Q: What does r2SCAN+rVV10 give for the reaction Hf(NMe2)4 → C8H23HfN4* + H* (by C-H scission; Hf(NMe2)4 = tetrakis(dimethylamido)hafnium) at a full inhibitor layer of pivalic acid (bound by tBuCOOH → C5H9O2* + ½ H2; 3.8 per nm²) on clean ruthenium (0001) surface (simulation cell cross-section 1.57 nm²)?
A: The q_Bader of the reacting Ru atom at the transition state is 0.02 e, the q_Bader of the reacting C atom at the transition state is 0.58 e and the q_Bader of the reacting H atom at the transition state is -0.20 e.